Simulation summary

Q: What does HSE06 on r²SCAN geometries give for an ordered alloy formed by replacing 1 out of every 8 Al atoms with C in AlN (No. 186) (wz-Al₇CN₈, charge-neutral, SG Cm, shear loading on (101̄0) along [1̄21̄0], remaining stresses relaxed) (remark: the cell distorts with no load, and only one orientation of that was followed; on a coarse k-mesh that may miss the band edges)?
A: The E_LUMO − E_HOMO at the r²SCAN σ_max (0 in case of carrier doping by the impurity) is 2.21 eV.

When undoped PtSi (B31, Pnma) is measured, the band gap is 0 eV (a metal, no gap).
Q: What does r2SCAN meta-GGA give for a freestanding 0.95-nm-diameter nanowire oriented along the [001] direction of PtSi (No. 62) (28-atom Pt₁₄Si₁₄ repeat unit) (remark: partly reconstructed from the ideal cut)?
A: The calculated energy gap is 0.04 eV.

Task: estimate the r2SCAN meta-GGA result for an ordered alloy formed by replacing 1 out of every 8 Ga atoms with Si in GaAs (No. 216) (neutral Ga₇SiAs₈ supercell, space group F4̄3m, (111)[112̄] shear, all other stress components relaxed) (remark: on a k-mesh that may miss the band edges).
Answer: calculated bandgap Eg under 0% shear deformation (lowest empty minus highest filled level, zero when the guest atom adds free electrons or holes) 0.00 eV, calculated bandgap Eg under 1.4% shear deformation (lowest empty minus highest filled level, zero when the guest atom adds free electrons or holes) 0.00 eV, calculated bandgap Eg under 3.5% shear deformation (lowest empty minus highest filled level, zero when the guest atom adds free electrons or holes) 0.00 eV, calculated bandgap Eg under 7% shear deformation (lowest empty minus highest filled level, zero when the guest atom adds free electrons or holes) 0.00 eV, calculated bandgap Eg under 10.5% shear deformation (lowest empty minus highest filled level, zero when the guest atom adds free electrons or holes) 0.00 eV and calculated bandgap Eg under 14% shear deformation (lowest empty minus highest filled level, zero when the guest atom adds free electrons or holes) 0.00 eV

Task: estimate the r2SCAN meta-GGA result for decohesion between adjacent (211) planes in SrF₂ (No. 225) (CaF2-type, interlayer spacing of 1.18 Å at the cleavage plane, mixed Sr–F termination on both faces) (remark: on a k-mesh that may miss the band edges).
Answer: calculated band gap at a rigid opening of 1.05 Å 6.16 eV, calculated band gap at a rigid opening of 1.4 Å 5.64 eV, calculated band gap at a rigid opening of 1.9 Å 5.03 eV, calculated band gap at a rigid opening of 2.6 Å 4.44 eV and calculated band gap at a rigid opening of 3.6 Å 4.01 eV

Q: What does r²SCAN+rVV10 give for WS₂ (No. 194) (polytype 2H, shear plane (101̄0), shear direction [1̄21̄0], other σij = 0) (remark: on a k-mesh that may miss the band edges)?
A: The calculated band gap at 0% shear strain is 1.15 eV, the calculated band gap at 1.4% shear strain is 1.14 eV, the calculated band gap at 3.5% shear strain is 1.14 eV, the calculated band gap at 7% shear strain is 1.15 eV and the calculated band gap at 10.5% shear strain is 1.14 eV.

Task: estimate the r²SCAN+rVV10 result for decohesion between adjacent (0001) planes in SnS₂ (No. 164) (1T polytype, cleaved between atomic planes 3.03 Å apart, S-terminated on both sides) (remark: on a k-mesh that may miss the band edges).
Answer: calculated band gap at a rigid opening of 1.05 Å 1.86 eV, calculated band gap at a rigid opening of 1.4 Å 1.88 eV, calculated band gap at a rigid opening of 1.9 Å 1.89 eV, calculated band gap at a rigid opening of 2.6 Å 1.90 eV and calculated band gap at a rigid opening of 3.6 Å 1.90 eV